First-principles data

According to r²SCAN, monoclinic GeSiTi (C2/c) (ε_[100] = +1%, uniaxial) has a calculated band gap of 0.0 eV.
According to GLLB-SC, PbSnSSe (Pm) (-3% biaxial strain in the (001) plane) has an electron band mass of 0.26 m0.